DFT results

crystal	space group	system	functional	remark	result
Hf2Mn	Fd-3m	Mg substituting for Mn, 1 in 8	r²SCAN	-	density of states within about 0.4 eV of the Fermi energy 0.879 states/eV per atom
RuIr2NiSi8	Pmmm	-	PBEsol	-	density of states within about 0.4 eV of the Fermi energy 0.347 states/eV per atom; ω_max(Γ) of the simulation cell 389.8 cm^-1
kesterite-type CNTSe	-	-	r²SCAN	-	density of states within about 0.4 eV of the Fermi energy 0.624 states/eV per atom
dhcp aluminum	-	neutral Va_Al (site 2 of 2), supercell size: 48 atoms	LDA	doubtful	density of states within about 0.4 eV of the Fermi energy 0.440 states/eV per atom